{"compound": "beta-Ga₂O₃", "space_group": "C2/m", "system": "Ga-site Hf adjacent to a missing Ga atom, 4-fold O-coordinated Ga site (mean distance 1.84 Å) and 4-fold O-coordinated Ga site (mean distance 1.84 Å), total magnetic moment 1 μB for q = -1 and 0 μB for q = -2, metastable configuration for q = -2", "method": "r²SCAN", "remark": "it has rearranged away from the named sites; one charge is never the lowest (negative U); the carrier moves to other atoms on the way, and a lower barrier may exist; the host also self-traps holes; such barriers missed their lab check, and real ones can be far lower", "classical activation energy for hole capture at charge -2, from the CC diagram [eV]": 0.27, "non-radiative hole-capture barrier by Marcus theory, starting from charge state -2 [eV]": 0.04}
{"compound": "monoclinic ZrO₂", "system": "O-site Cl, at the O site with 3 Zr neighbors (average distance 2.09 Å), spin moment 1 μB in the +2 charge state and 0 μB in the +1 charge state", "method": "HISS", "remark": "one charge is never the lowest (negative U); the host also self-traps holes; from an extrapolated curve; such barriers missed their lab check, and real ones can be far lower", "classical activation energy for hole capture at charge +1, from the CC diagram [eV]": 0.05, "non-radiative hole-capture barrier by Marcus theory, starting from charge state +1 [eV]": 0.05}